Li5Y3 in Amm2 / WC / computed electronic band gap 0.00 eV
monoclinic Zr2Pt2Ga intermetallic in C2/c, (100) surface, film thickness 13.3 Å / HSEsol / computed electronic band gap 0.00 eV
CaCoNi2Ga4 in R-3m, (11-20) surface, 10.0 Å film / HSE12s / computed electronic band gap 0.00 eV
monoclinic Al3AsP2 in Cc / GW (G₀W₀@PBE) / computed electronic band gap 2.17 eV